Calculated properties

CuCdF₄ [I4/mcm] | DFT (r2SCAN) | highest phonon frequency 557 cm-1 | highest longitudinal phonon frequency at gamma 544 cm-1 | mean phonon frequency 253 cm-1 | Debye temperature of the mean phonon frequency 485 K | widest phonon gap 30 cm-1 | zero point energy 47.0 meV/atom
Na₈Cu₅O₁₀ [Cm] | DFT (r2SCAN) | highest phonon frequency 660 cm-1 | highest longitudinal phonon frequency at gamma 652 cm-1 | mean phonon frequency 294 cm-1 | Debye temperature of the mean phonon frequency 565 K | widest phonon gap 6 cm-1 | zero point energy 54.8 meV/atom
Ba₂CaP₂ [P2₁/c] | r²SCAN+rVV10 | highest phonon frequency 326 cm-1 | highest longitudinal phonon frequency at gamma 326 cm-1 | mean phonon frequency 147 cm-1 | Debye temperature of the mean phonon frequency 281 K | widest phonon gap 0 cm-1 | zero point energy 27.3 meV/atom
luzonite-type In₀.₇₅Ga₀.₂₅As [P4̄3m] | r²SCAN+rVV10 (remark: may be too low, without LO-TO splitting) | highest phonon frequency 250 cm-1
C₃F₄ [Pbcn] | r²SCAN+rVV10 | highest phonon frequency 1998 cm-1 | highest longitudinal phonon frequency at gamma 1998 cm-1 | mean phonon frequency 580 cm-1 | Debye temperature of the mean phonon frequency 1112 K | widest phonon gap 598 cm-1 | zero point energy 107.8 meV/atom
Pr2O3 [Ia-3] | DFT (r2SCAN) | highest phonon frequency 559 cm-1 | highest longitudinal phonon frequency at gamma 559 cm-1 | mean phonon frequency 277 cm-1 | Debye temperature of the mean phonon frequency 532 K | widest phonon gap 40 cm-1 | zero point energy 51.6 meV/atom
ScInS3 [P21/m] | r²SCAN+rVV10 | highest phonon frequency 416 cm-1 | highest longitudinal phonon frequency at gamma 416 cm-1 | mean phonon frequency 206 cm-1 | Debye temperature of the mean phonon frequency 395 K | widest phonon gap 0 cm-1 | zero point energy 38.3 meV/atom
delafossite CoPdO2 [R-3m] | r²SCAN+U (remark: may be too low, without LO-TO splitting) | highest phonon frequency 740 cm-1
NiRhAsO₆ [P3̄1c] | r²SCAN+U (remark: may be too low, without LO-TO splitting) | highest phonon frequency 711 cm-1
GaAlTeO6 [P42nm] | DFT (r2SCAN) | highest phonon frequency 828 cm-1 | highest longitudinal phonon frequency at gamma 824 cm-1 | mean phonon frequency 444 cm-1 | Debye temperature of the mean phonon frequency 852 K | widest phonon gap 13 cm-1 | zero point energy 82.6 meV/atom
pyrite-type SnN₂ | DFT (r2SCAN) | highest phonon frequency 880 cm-1 | mean phonon frequency 450 cm-1 | Debye temperature of the mean phonon frequency 862 K | widest phonon gap 218 cm-1 | zero point energy 83.6 meV/atom | isochoric specific heat at 298 K 0.344 J/(g K)
alpha-P₃N₅ [C2/c] | DFT (r2SCAN) | highest phonon frequency 1537 cm-1 | highest longitudinal phonon frequency at gamma 1537 cm-1 | mean phonon frequency 641 cm-1 | Debye temperature of the mean phonon frequency 1229 K | widest phonon gap 116 cm-1 | zero point energy 119.1 meV/atom
MgZnTe2 [R3m] | r²SCAN+rVV10 | highest phonon frequency 296 cm-1 | highest longitudinal phonon frequency at gamma 296 cm-1 | mean phonon frequency 144 cm-1 | Debye temperature of the mean phonon frequency 277 K | widest phonon gap 63 cm-1 | zero point energy 26.9 meV/atom
InBF₄ [Pnma] | DFT (r2SCAN) | highest phonon frequency 1143 cm-1 | highest longitudinal phonon frequency at gamma 1143 cm-1 | mean phonon frequency 371 cm-1 | Debye temperature of the mean phonon frequency 711 K | widest phonon gap 237 cm-1 | zero point energy 68.9 meV/atom
GeS [P2₁/m] | r²SCAN+rVV10 | highest phonon frequency 327 cm-1 | mean phonon frequency 183 cm-1 | Debye temperature of the mean phonon frequency 351 K | widest phonon gap 0 cm-1 | zero point energy 34.0 meV/atom | isochoric specific heat at 298 K 0.441 J/(g K)
SrNi₂V₂O₈ [I4₁cd] | r²SCAN+U | highest phonon frequency 934 cm-1 | mean phonon frequency 378 cm-1 | Debye temperature of the mean phonon frequency 725 K | widest phonon gap 275 cm-1 | zero point energy 70.3 meV/atom | isochoric specific heat at 298 K 0.558 J/(g K)